Computed values

[r2SCAN+rVV10] rs-Al0.75Sc0.25N with 4.17 cation% Ca and 4.17 cation% Si, fully relaxed Al32Sc12Si2Ca2N48 supercell, one special quasi-random structure (remark: not checked against measurements): a lattice parameter = 4.200 Å
[RPBE//rev-vdW-DF2] *Hf(NH)Br + *H → *Hf(NH) + *HBr on the mixed Hf/N-terminated HfN(100) surface (remark: freeing the products takes more than this barrier; probably too high; only an estimate, as no saddle converged; a reactant or product has no intact minimum): activation energy relative to the separately adsorbed reactants = 3.35 eV
[r2SCAN+rVV10] single V atom on Se-deficient freestanding monolayer GaSe, one Se atom removed from the top surface, at the minimum-energy position: height relative to the layer mid-plane (negative below) = 0.08 Å, Bader charge of V = 0.80 e, m_Hirshfeld(V) = 0.99 μ_B, total magnetic moment = 1 μ_B, shortest vanadium–gallium distance = 2.42 Å, shortest vanadium–selenium distance = 2.70 Å
[DD-PBE0 on HSE06 geometries] cubic O3Y2 (Ia-3), Hf_Y–H_i, charge -1, spin 1/2, on the Y site with 6 O at a mean 2.28 Å, about C1 symmetry, nucleus: O with 4 Y at 2.21 to 2.30 Å, 2.25 Å from the atom with the most spin: ¹⁷O isotropic hyperfine coupling constant = -15.0 MHz, anisotropic part b of the ¹⁷O hyperfine interaction (A∥ = a_iso + 2b) = -3.49 MHz, spin density integrated over the atom's Voronoi cell = 0.065 electrons
[r2SCAN on r2SCAN+rVV10 geometries] bare Ni(111), adsorbed product of the step NH3 → NH2* + H* (NH3 dissociates at a bond to H), coverage 1.20 per nm² (remark: the product may have lower forms): WF after adsorption = 4.47 eV
[ωB97M-V/SMD//B3LYP-D4] Si–N bond cleavage in Si(CH3)3-NHSiH3 (SiCN cluster model) by HO2⁻ in aqueous solution with the anion's O–O bond left intact, 1 M etchant, 3 more waters treated explicitly, associative channel, distinct from the lowest-lying path found (remark: this method missed its lab check; ωB97M-V's Si-N barriers are far below those from measured etch rates): Gibbs free energy of activation ΔG‡ at 25 °C for the greatest climb from the reactants or any previously reached minimum = 87.0 kJ/mol
[DD-r2SCAN] wurtzite AlN (P63mc), C on N's site next to S on N's site, in its lowest form at each charge (remark: not checked against measurements): defect relaxation volume for q = 0 = 15.9 Å³, dE_f/dε for biaxial strain in the (001) plane, tension positive, q = 0 = -353 meV/%, dE_f/dε (uniaxial stress ∥ [100], tensile ε > 0, q = 0) = -126 meV/%
[transition-state theory on r2SCAN+rVV10] amorphous MgSiO3, reaction Mg-O + H2 → Mg-H + H-O of one molecule with one Mg-O bond, at one 2.02 Å bond picked for a low product, with the attacked Mg bonded to 5 O, and the leaving O to 1 Si and 2 Mg at angles of 91° and 137° to the bond (remark: not checked against measurements; a learned potential made the glass; other bonds change too; may be several orders of magnitude too high; the search is unsure in glasses with a metal; no tunnelling or back reaction): log10 of the rate constant in s⁻¹ from the pre-reaction complex at 25 °C = -24.9
[r²SCAN] CdTe, F_Te center, charge -1, atom: Cd with 1 Cd at 2.78 Å, 3 Te at 2.98 to 3.19 Å and 1 F at 3.16 Å, 2.1 Å from the defect: ground-state Bader charge of Cd = 0.42 e, change in Cd Bader charge relative to the perfect crystal = -0.18 e
[TASK] V_S–Cl pair near the amorphous HfO2/1L WS2 heterointerface, located in the single layer of WS2, 1.5 Å off interface #1 (remark: one site in one model; a metastable level in HSE06; includes a wider rearrangement of the stack; the same calculation in HSE06 missed its lab check): +1/0 transition energy above the valence-band top of single-layer WS2 = 1.60 eV
[LAK on r2SCAN geometries] amorphous In2O3 (a-In2O3), H atom (neighbours In at 1.83 Å (which has 5 O), In at 1.96 Å (5 O); nearest O at 2.52 and 2.53 Å) at an O vacancy with one H 3.3 Å away (charge -1; as H on metal; the missing O was bonded to 3 In; the metals nearest to the vacant site are In at 1.4 Å, In at 1.9 Å, In at 2.3 Å, In at 3.1 Å and In at 3.8 Å) (remark: such values missed their lab check, which had only other elements; a learned potential made the glass; metals trap two of the electrons, and in HSE06 such forms are almost never as stable as charge +1): ²H quadrupole coupling C_Q (eQV_zz/h) = 0.066 MHz, EFG tensor asymmetry = 0.23
[r2SCAN + transition-state theory with a kT/h prefactor] vacant O site near the interface of orthorhombic-phase Hf0.5Zr0.5O2(100) on amorphous Al2O3, 1.3 Å into the amorphous Al2O3 from interface 1, total charge 0, reaction: the O vacancy + H2 → 2 H on its cations (remark: one path at one site in one model; the H2 is bound to the site; not checked against measurements): base-10 logarithm of the reverse rate constant (s⁻¹) including zero-point energy at 125 °C = -14.6, base-10 logarithm of the reverse rate constant (s⁻¹) including zero-point energy at 400 °C = -3.1
[BEEF-vdW on rev-vdW-DF2 geometries] bare Al(111), ordered monolayer of the alcohol C18H38O (R-OH → RO* + ½ H2, R = octadecyl), 4.84 molecules per nm², 1 per cell (remark: this kind of calculation missed its lab check; such changes were mostly too negative; a thicker slab binds a little more weakly): work function difference (coated minus uncoated) = -1.64 eV
[optB88-vdW//rev-vdW-DF2] CH3Br adsorbed on Al-terminated D023-ZrAl3(110) (remark: the same calculation in rev-vdW-DF2 missed its lab check): adsorption energy ΔE_ads (exothermic negative) = -0.46 eV, formation energy relative to CH4(g), HBr(g) and H2(g) = 0.27 eV
[DD-PBE0 on HSE06 geometries] β-Ga2O3 (C2/m), Pd on Ga's site, charge -1, spin 1, on the Ga site with 6 O at a mean 2.00 Å, about Cs symmetry, nucleus: Pd with 6 O at 2.12 to 2.24 Å, part of the defect and with the most spin: spin density integrated over the atom's Voronoi cell = 1.443 electrons
[HSE] Ca-doped wurtzite ZnS with Ca on 25% of cation sites, fully relaxed Zn36Ca12S48 supercell, one special quasi-random structure (remark: not checked against measurements): a lattice parameter = 4.015 Å, unit-cell edge c = 6.357 Å
[r²SCAN] amorphous gallium zinc oxide with an atomic Ga:Zn ratio of 1:1, O atom (bonded to 2 Ga and 1 Zn; 2.86 Å from the defect) at interstitial H (charge +1; as a hydroxyl; nearest metals Ga at 2.4 Å, Zn at 2.4 Å, Ga at 3.0 Å, Zn at 3.1 Å and Zn at 3.5 Å) (remark: not checked against measurements; a learned potential made the glass; without the cell's charged background, about 0.2 eV higher per unit of positive charge; with the core hole its sign may differ): initial-state O 1s core-level binding energy shift relative to the O average in the defect-free film = 0.22 eV, ΔEB(O 1s, initial state) with respect to the same site in the defect-free cell = 0.07 eV
[HSE06 on r2SCAN+rVV10 geometries] Mg/Hf co-substituted GaN in the layered hexagonal phase, kept flat, with cation-site fractions of 8.33% and 8.33%, respectively, in-plane cell vectors of the wurtzite phase's (0001) plane scaled by 0% biaxial strain, one special quasi-random Ga40Mg4Hf4N48 cell (remark: this method missed its lab check): theoretical band gap (counting any defect levels) = 2.85 eV
[r2SCAN ΔSCF on r2SCAN+rVV10 geometries] 2×1-reconstructed Si(100) slab with both atoms of every dimer singly F-terminated, Al atom (bonded to O and 2 C, and to F of the surface) of intact adsorbed AlMe2(OiPr), surface concentration Γ = 0.85 nm⁻² (remark: its lab check passed, but had no case like this; its calibration, in a metal, may not carry over; at best metastable, as a reacted form is lower): BE(Al 2p3/2) relative to E_vac of the surface prior to adsorption (single-line experimental calibration) = 80.33 eV
[PBE0-D3(BJ)//ωB97X-D3(BJ)] gas-phase ion-pair formation e⁻ + InMe(NMe2)2 → InMe(NMe2)⁻ + NMe2⁺ (rearranged) + e⁻ (remark: not checked against measurements): minimum energy thermochemically required for the reaction at 0 K = 6.67 eV
[RPBE//rev-vdW-DF2] SiF3 on Si-terminated IrSi(011) (cell axes b < a < c) pre-covered with 5.1 Cl/nm², lateral cell area: 1.57 nm² (remark: the same calculation in rev-vdW-DF2 missed its lab check on clean surfaces): formation energy relative to HF(g), SiH4(g) and H2(g) = -3.10 eV, ΔE_ads relative to the clean surface (positive = weaker adsorption) = 1.01 eV
[DD-PBE0 on HSE06 geometries] α-quartz SiO2 (P3221), Al on Si's site next to Ga on Si's site, charge -1, spin 1/2, about C1 symmetry, nucleus: Al with 4 O at 1.70 to 1.82 Å, part of the defect, 1.82 Å from the atom with the most spin: ²⁷Al nuclear quadrupole coupling constant (NQCC) = 12.4 MHz, spin density integrated over the atom's Voronoi cell = -0.005 electrons
[HSE06 on r2SCAN geometries] amorphous indium zinc oxide with an atomic In:Zn ratio of 5:1, In atom (bonded to 6 O at 2.06 to 2.50 Å), quenched sample no. 7, free of defects (remark: such values missed their lab check, which had only other elements; a learned potential made the glass): ¹¹⁵In C_Q = 294 MHz
[r2SCAN-D4//ωB97X-D3(BJ)] gas-phase insertion Ti(CH3)2Cp2 + SiCl2 → Ti(SiCl2CH3)(CH3)Cp2 (remark: the same calculation in ωB97M-V missed its lab check on activation energies): singlet TS enthalpy relative to isolated reactants (T = 298 K) = -12.2 kJ/mol
[PBEsol on r2SCAN geometries] initially bare Ru(0001), after adding 15.9 O per nm², one impact of a neutral 25 eV Ar atom, incident along the normal, on a line that passes 0.79 Å from O 1.2 Å above the top and 0.77 Å from Ru at the top, slab at 0 K, at the moment of the greatest force on the projectile (remark: not checked against measurements; one trajectory, not a mean): E_pot − E_pot(slab at rest, projectile at ∞) = 16.48 eV
[r2SCAN on r2SCAN+rVV10 geometries] hydroxylated α-Al2O3(0001), with 15.3 bridging OH per nm², Co atom (in C2CoO2; bonded to 2 C, and to 2 O of the surface) of the adsorbed product of the step O-H* + CoCp(CO)2 → O-Co(CO)2* + CpH, coverage 0.73 per nm² (remark: the product may have lower forms): Bader charge on Co in the ground state = 0.80 e
[rev-vdW-DF2] reaction Co(tmeda)Cl2* → Co(tmeda)Cl* + Cl* on Si-terminated CoSi2(111) precovered with 8.1 Cl per nm², 1.49 nm² cell, tmeda: tetramethylethylenediamine (remark: this method missed its lab check on clean surfaces' barriers; the barrier may be far too high, as the path may not begin at the reactant's lowest pose; the surface itself rearranges; the clean surface was searched harder than the layer; only an estimate, as no saddle converged; it binds differently on the clean surface): transition-state energy relative to that on the clean surface, both referenced to the gas phase = 3.23 eV
[B3LYP-D4/C-PCM] the second transition state in the aqueous cleavage of the Si-O bond of Si(CH3)(OH)2-OSiH3 (a cluster model of a low-k organosilicate) by F⁻, 1 further explicit water, etchant at 1 mol/L, associative path; at this point: Si-O breaks: Si-O bond distance (bond to the leaving group) = 2.446 Å, magnitude of the imaginary frequency ν‡ = 101 cm⁻¹
[HSE06 on r2SCAN geometries] amorphous In-Ga-Zn oxide (In:Ga:Zn = 1:4:1), In atom (bonded to 5 O; 3.91 Å from the defect) at an O vacancy holding one H (charge +1; as H on metal; the missing O was bonded to 3 Ga; nearest metals Ga at 1.8 Å, Ga at 2.0 Å, Ga at 2.5 Å, Ga at 3.4 Å and In at 3.6 Å) (remark: such values missed their lab check, which had only other elements; a learned potential made the glass): ¹¹⁵In C_Q = 135 MHz
[HSE06 on r2SCAN geometries] amorphous 2:3:1 indium-gallium-zinc oxide, In atom (neighbours O at 2.08, 2.09, 2.11, 2.16 and 2.29 Å; nearest metal Ga at 3.00 Å; 2.31 Å from the defect) at an O vacancy (charge +2; the missing O was bonded to 2 In and 2 Ga; nearest metals Ga at 2.1 Å, In at 2.3 Å, Ga at 2.4 Å, In at 2.7 Å and Ga at 3.3 Å) (remark: such values missed their lab check, which had only other elements; a learned potential made the glass): ¹¹⁵In C_Q = -229 MHz, EFG tensor asymmetry = 0.59
[LDA on r2SCAN+rVV10 geometries] isolated (110)-oriented ZnO slab with 10 cation planes, cut from the F-43m zinc blende structure, indexed using lattice parameters 4.5, 4.5 and 4.5 Å, 2×2 simulation cell, 3 HF per 58 Å² added to each of the two surfaces (remark: not checked against measurements; sensitive to the arrangement of H): abs. face-to-face vacuum-level offset = 0.00 eV
[PBEsol on rescaled r2SCAN geometries] TiN (Fm-3m), free-standing 1.06 nm thick (100) film, 5 atomic layers, with 5.6 Cl atoms/nm² adsorbed in an ordered layer on the top face, 300 K, current along [001] (remark: not checked against measurements): ballistic Landauer conductance per width = 13.9 G₀/nm, specific ballistic conductance Gb/A = 1.03 ×10¹⁵ S/m², ratio of ballistic conductance per cross-sectional area to that of the bulk = 0.905, σ/σ_bulk (same constant τ) = 0.780, ballistic conductance normalised by that of the bare film for the same transport direction = 0.858